At the r2SCAN-D4//ωB97X-D3(BJ) level, the gas-phase dissociative electron attachment e⁻ + CoCp(chd) → Co(chd) + Cp⁻ (chd: 1,3-cyclohexadiene) (remark: not checked against measurements; the double hybrid and the other functionals disagree; a ground state's spin is unsure) shows a thermochemical threshold at 0 K of 2.83 eV. According to r2SCAN+rVV10, the etch reaction 1/2 Y2O3(s) + 3 HCl(g) + DME(g) → YCl3(DME)(g) + 1.5 H2O(g) (DME = 1,2-dimethoxyethane) of bulk Y2O3 [Ia-3] has an energy of the overall reaction per atom removed of -0.90 eV. According to r2SCAN on HSE06 geometries, the complex formed by an Al dopant on a Hf site and an O-site vacancy in hafnium oxide [Pca2<sub>1</sub>] (charge +2, spin 1/2, on the O site with 4 Hf at a mean 2.18 Å, about C1 symmetry, nucleus: Al with 6 O at 1.92 to 1.96 Å, part of the defect, 1.93 Å from the atom with the most spin) (remark: the electron may be partly the host's own; the isotropic part lacks core polarization) has an isotropic hyperfine parameter a for ²⁷Al of -24.8 MHz and a ²⁷Al anisotropic hyperfine constant b (A∥ = a + 2b) of 0.76 MHz. According to DFT (r2SCAN), a Zn atom (bonded to 4 O at 1.89 to 2.15 Å) in amorphous Ga-Zn-O with Ga:Zn = 1:2 (sample 7, generated by quenching, no defect introduced) (remark: such values missed their lab check; a learned potential made the glass) has a ⁶⁷Zn quadrupole coupling C_Q (eQV_zz/h) of 27.1 MHz and an EFG asymmetry parameter η of 0.73. According to harmonic transition-state theory on RPBE//rev-vdW-DF2, *CH<sub>3</sub>CH<sub>2</sub>I → *CH<sub>2</sub>CH<sub>2</sub>I + *H on Ir(111) predosed with chlorine to 7.8 atoms nm⁻² (simulation cell of 1.03 nm² in the surface plane) (remark: the barrier may be too high, as the path starts above the reactants' lowest state; the layer rearranges into a higher form than its reference, and a lower one may exist; the search may have missed a lower arrangement of the layer; the reactant is unbound in this method, so this means little) has a lg(k<sub>fwd</sub>/s⁻¹) at 200 °C of 0.1, a lg(k<sub>fwd</sub>/s⁻¹) at 300 °C of 2.2 and a lg(k<sub>fwd</sub>/s⁻¹) at 400 °C of 3.7. According to r2SCAN ΔSCF on r2SCAN+rVV10 geometries, a Cl atom (bonded to C of the surface) of reacted BCl3 (split into BCl2 (on C) and Cl (on C)) on bare diamond(100), with symmetric dimers (2×1) (coverage 0.99 per nm²) (remark: its lab check passed, but had no case like this; other products may be lower) has a BE(Cl 2p3/2) relative to E<sub>vac</sub> of the surface prior to adsorption (single-line experimental calibration) of 205.14 eV. According to transition-state theory on RPBE with PBEsol's prefactor, a single B adatom on Rh(110) (remark: the same calculation in r2SCAN+rVV10 missed its lab check on barriers) has a site-to-site jump frequency per path along the easiest direction at 25 °C of 270000 s⁻¹, a site-to-site jump frequency per path along the easiest direction at 100 °C of 9.2e+06 s⁻¹, a site-to-site jump frequency per path along the easiest direction at 250 °C of 5.1e+08 s⁻¹ and a site-to-site jump frequency per path along the easiest direction at 400 °C of 4.8e+09 s⁻¹. According to detailed balance with unit sticking on optB88-vdW//rev-vdW-DF2, cyclo[C(CH<sub>3</sub>)(SiH<sub>3</sub>)CHCHCHCH] on the Si-terminated (021) surface of ZrSi<sub>2</sub> (c < a < b setting) (remark: the same calculation in rev-vdW-DF2 missed its lab check on binding energies) has a log10 k<sub>des</sub> (s⁻¹) at 200 °C of 6.9, a log10 k<sub>des</sub> (s⁻¹) at 300 °C of 9.1 and a log10 k<sub>des</sub> (s⁻¹) at 400 °C of 10.6. At the CCSD(T)//ωB97X-D3(BJ) level, the gas-phase dissociative electron attachment e⁻ + BMe2(NC4H8) → BMe2 + NC4H8⁻ (ligand: pyrrolidino) (remark: not checked against measurements) shows a thermochemical threshold at 0 K of 4.75 eV. According to optB88-vdW//rev-vdW-DF2, the reaction Mo(N(CH3)2)4* + O* → Mo(CH3NCH2)(N(CH3)2)3* + OH* on Mo(321) precovered with 10.8 O per nm² (simulation cell of 1.67 nm² in the surface plane) (remark: the same calculation in rev-vdW-DF2 missed its lab check on clean surfaces' barriers; the layer rearranges into a higher form than its reference, and a lower one may exist; the clean surface's cell may differ in width) has a ΔΔE_TS (covered − clean, each vs. gas phase) of 1.66 eV. At the HSE06-D3(BJ)//r2SCAN+rVV10 with a CCSD(T) cluster correction level, the etch step (*O)3SiF + CF4(g) → (*O)2SiF2 + *OCF3 (CF4 breaking the Si-O back bond) on a-SiO<sub>2</sub> surface with OH coverage of 4.1 nm⁻² (cleavage of the 1.63 Å bond of the Si initially coordinated by F at 1.58 Å and O at 1.60, 1.61 and 1.63 Å, cell area 1.45 nm²) (remark: not checked against measurements; one patch of a glass that a learned potential made; one site of one small amorphous model; the reference surface relaxed to a lower form; the surface is metastable, as it has a lower form) shows a ΔE<sub>ads</sub> prior to reaction (< 0 when bound) of -0.26 eV and an E<sub>rxn</sub> (product minus isolated reactants) of -1.39 eV. According to PBEsol on HSE06 geometries, Sr on Al's site in wurtzite AlN [P63mc] (charge +2, spin 3/2, about Cs symmetry, nucleus: Al with 4 N at 1.87 to 1.92 Å, 1.92 Å from the atom with the most spin) (remark: the ground state is unsure) has a ²⁷Al C<sub>Q</sub> of 6.46 MHz and a spin density integrated over the atom's Voronoi cell of -0.001 electrons. At the RPBE on r2SCAN+rVV10 geometries level, a wurtzite-structured Al<sub>0.67</sub>Sc<sub>0.33</sub>N(0001) thin film with ruthenium (0001) top and bottom electrodes shorted together (8 cation planes thick, ordered alloy with zigzag chains of the rarer cation, hcp Ru strained to fit the film, abrupt single-domain model, with 2/3 N added for each outermost cation at its top interface, polarized toward the top interface) (remark: not checked against measurements) shows an electric field in the film perpendicular to the interfaces (positive in the polarisation direction) of 3.7 MV/cm. At the TASK on r2SCAN geometries level, Ge-doped AlP (F-43m, 3.8×10²⁰ cm⁻³, 1.56% of Al sites substituted) (periodic neutral impurities, r2SCAN lattice of the undoped host, spin-orbit coupling neglected) (remark: not checked against measurements; one dopant per cell can't show mixed charge states; dopant states pin the Fermi level, so the carrier count is an estimate) shows a number of conduction-band electrons per donor of 0.23. According to BEEF-vdW on rescaled rev-vdW-DF2 geometries, a single Zr-for-Si substitution 2.1 Å under the terminating Sc plane of ScSi(010) (in the c < a < b setting, Zr leaves the lattice site during relaxation) (remark: the same calculation in rev-vdW-DF2 missed its lab check on pure metals; a host atom moved far off its site) has an E<sub>f</sub>(Zr_Si) with respect to solid Zr and Si of 2.98 eV. According to hybrid DFT (HSE06), an O vacancy with added F near the interface of amorphous HfO2 on amorphous Al2O3 (5.5 Å into the amorphous HfO2 from interface 1) (remark: one site in one model; a lower structure may be missing; includes a wider rearrangement of the stack; not checked against measurements) has a binding energy with respect to atomic F (positive = exothermic binding) at E<sub>F</sub> = E<sub>V</sub> of amorphous HfO<sub>2</sub> of 2.39 eV and a binding energy of F relative to a free F atom (positive if bound), Fermi level at midgap of amorphous HfO<sub>2</sub> of 5.17 eV.